Computed values

MgZnS2 (space group Pna21), (110) surface by r²SCAN+rVV10 => specific surface energy 0.66 J m⁻²
monoclinic ScNi₃Si₂ (scandium nickel silicide) (space group C2/m, #12), (113̄) surface by DFT-r2SCAN => specific surface energy 1.80 J m⁻²
LiInO2 (space group I41/amd), (103) surface by r²SCAN+rVV10 => specific surface energy 1.26 J m⁻²
orthorhombic Y₃Ge₅ (yttrium germanide) (space group Fdd2, #43), (135) surface by DFT-r2SCAN => specific surface energy 0.90 J m⁻²